Task: estimate the RPBE//rev-vdW-DF2 result for the splitting of surface-bound HCOOH into surface-bound COOH and one H adatom on Ru(0001) with C6H5C2H5 preadsorbed at an areal density of 1.3 nm⁻² (1.59 nm² cell, PhEt: ethylbenzene).
Answer: activation barrier from the adsorbed reactant 0.87 eV and reverse activation barrier from the separately adsorbed products 1.67 eV

Q: What does rev-vdW-DF2 give for N2* → 2 N* on Rh(211) (remark: this method missed its lab check)?
A: The activation barrier from the adsorbed reactant is 1.17 eV and the energy of the transition state relative to the gas-phase reactant is 0.34 eV.

Q: What does r2SCAN+rVV10//rev-vdW-DF2 give for the reaction MoH2Cp2* → MoH2(Cp)* + (Cp)* on Mo(110) precovered with 4.6 H per nm² (surface cell area 1.75 nm²) (remark: the same calculation in rev-vdW-DF2 missed its lab check on clean surfaces' barriers)?
A: The activation barrier from the adsorbed reactant is 0.32 eV and the energy of the transition state relative to the gas-phase reactant is -4.60 eV.